Simulation summary

DFT (r2SCAN) run on Fe5Co3Ni2 [R-3m], (11-20) surface finished: work function Φ = 4.8 eV
r²SCAN+rVV10 run on TiTe3 [P21/m], (101) surface finished: work function Φ = 4.7 eV
DFT (r2SCAN) run on TiRe [Pm-3m], (110) surface finished: work function Φ = 4.7 eV
DFT (PBEsol) run on MnFe [Pnma], (112) surface, NM calculation finished: work function Φ = 5.1 eV
r²SCAN+rVV10 run on Ni3Te4 [C2/m], (001) surface, NM calculation finished: work function Φ = 4.8 eV
DFT (r2SCAN) run on Sc3PtZn2 [P-3m1], (11-20) surface finished: work function Φ = 3.9 eV
DFT (r2SCAN) run on ThMnAl [Imma], (103) surface finished: work function Φ = 3.5 eV
DFT (r2SCAN) run on Mo4CP2 [Pbam], (130) surface finished: work function Φ = 4.5 eV
DFT (r2SCAN) run on MnTh2N3 [Immm], (110) surface finished: work function Φ = 2.8 eV
r²SCAN+rVV10 run on ScHg2Sn [Cmcm], (010) surface finished: work function Φ = 4.3 eV
DFT (r2SCAN) run on MnCo3Ga4 [P4/mmm], (104) surface finished: work function Φ = 4.6 eV
DFT (r2SCAN) run on Ca5Cr3O13 [P63/m], (11-21) surface finished: work function Φ = 3.8 eV
DFT (PBEsol) run on Co2Be [I4/mcm], (312) surface finished: work function Φ = 4.8 eV
DFT (r2SCAN) run on Sc5Co4Pd6Al4Sb [I-4], (110) surface finished: work function Φ = 3.8 eV
DFT (r2SCAN) run on Mn3Ir [P63/mmc], (0001) surface finished: work function Φ = 4.6 eV
DFT (r2SCAN) run on Sr2Ta4H13 [F-43m], (110) surface finished: work function Φ = 3.1 eV